Computed values

With PBEsol, we obtain for the band of the bend of OH bonded to Si (one mode per cell) at the reacting site before the step Hf-O-H* + SiCl4 → Hf-O-SiCl3* + HCl (earlier: HfCl4 binds at O-H and loses Cl as HCl, then H2O replaces the grafted group's Cl with OH, releasing HCl (three times)) on low-cristobalite SiO2(101) (single-silanol coverage: 4.9 nm⁻²) (cell area 1.6 nm²) (remark: not checked against measurements) an IIR per cell (E ⊥ surface) of 21 km/mol.
With PBEsol, we obtain for the band of the antisymmetric C-H stretch of CH3 bonded to C (6 modes per cell) at the reacting site after the step Si-H* + Hf(NEtMe)4 → Si-Hf(NEtMe)3* + HNEtMe on Si(111) with each topmost Si atom capped by a single H (cell area 1.2 nm²) (remark: not checked against measurements; the product may have lower forms; rough, from few k-points) an absolute IR intensity A per cell (E ∥ surface, both directions summed) of 110 km/mol.
With PBEsol, we obtain for the band of the O-H stretch of OH bonded to two Al (one mode per cell) at the reacting site after the step O-H* + MoOCl4 → O-MoOCl3* + HCl on α-Al2O3(0001) (hydroxylated, bridging OH: 15.3 nm⁻²) (cell area 1.4 nm²) (remark: not checked against measurements; the product may have lower forms) an IIR per cell (E ⊥ surface) of 10 km/mol.
Calculations on the band of the symmetric C-H stretch of CH3 bonded to Si (2 modes per cell) at the reacting site after the step N-H* + SiMe3Cl → N-SiMe2Cl* + CH4 on β-Si3N4(0001) (NH2: 6.0 nm⁻², NH: 6.0 nm⁻²) (cell area 1.5 nm²) with r²SCAN+rVV10 (remark: not checked against measurements; the product may have lower forms) yield an IIR per cell (E ⊥ surface) of 3.5 km/mol.
With rev-vdW-DF2, we obtain for the band of the umbrella of CH3 bonded to Si (3 modes per cell) at the reacting site after the step O-H* + SiMe3Cl → O-SiMe3* + HCl on hydroxylated (-111) surface of monoclinic HfO2 with 2.3 terminal OH/nm² and 2.3 bridging OH/nm² (cell area 1.3 nm²) (remark: not checked against measurements; the product may have lower forms) an IIR per cell (E ⊥ surface) of 18 km/mol.
With PBEsol, we obtain for the band of the O-H stretch of hydrogen-bonded OH2 bonded to Al (the 2nd highest in wavenumber of 6 such; one mode per cell) on AlN(0001), with OH on three in four of the top Al atoms and H2O on the rest (1.0 nm² cell) (remark: not checked against measurements; the slab has an unscreened polarization field) an IIR per cell (E ⊥ surface) of 5.4 km/mol.